DFT results

| Compound | Theory | Remark | Thermochemical onset at 0 K [eV] |
|---|---|---|---|
| the gas-phase dissociative ionization e⁻ + Si(SiMe3)F2 → Si(SiMe3)F + F⁺ + 2 e⁻ | r2SCAN-D4//ωB97X-D3(BJ) | not checked against measurements | 23.38 |
| dissociative electron ionisation of an isolated GeH(OH)2 molecule into Ge(OH)2⁺, atomic hydrogen and 2 outgoing electrons | B2GP-PLYP-D3(BJ)//ωB97X-D3(BJ) | not checked against measurements | 10.70 |
| F⁻ + NiF⁺ ion-pair channel of gas-phase NiF2 under electron impact | PBE0-D3(BJ)//ωB97X-D3(BJ) | not checked against measurements | 10.97 |
| dissociative electron attachment to gas-phase MoOClBr yielding Br⁻ and MoOCl | PBE0-D3(BJ)//ωB97X-D3(BJ) | not checked against measurements | 0.53 |